Simulation summary

crystal & symmetry & functional & remark & enthalpy of formation [eV/atom] \\
\hline
tetragonal WIr$_{2}$Ga & P4/mmm & PBEsol & - & -0.39 \\
tetragonal MgYSc$_{4}$ & P4/mmm & r²SCAN+D3(BJ)+SOC & doubtful: it includes the strain energy of another functional's geometry & 0.03 \\
La2AsTe & R-3m & r2SCAN & - & -1.91 \\
CsRbHg3Sn2S8 & P1 & optB88-vdW & - & -0.65 \\